fluorinated rutile TiO₂(110) (5.2 terminal F/nm², 5.2 bridging F/nm²), etch step *TiF + *O + HF(g) + HF(g) → *TiF-F + *O-H + HF(g) (HF splitting its H-F bond over TiF and O, with a second HF as the proton's relay), surface area of 1.15 nm² per cell
functional: transition-state theory on HSE06-D3(BJ)//r²SCAN+rVV10
remark: not checked against measurements; sensitive to the slab's thickness; the products lie above the transition state; the surface is metastable, as it has a lower form
log10 of the rate constant (s⁻¹) from the adsorbed state at 25 °C: -13.3
log10 of the rate constant (s⁻¹) from the adsorbed state at 250 °C: -3.1
log10 of the rate constant (s⁻¹) from the adsorbed state at 600 °C: 2.3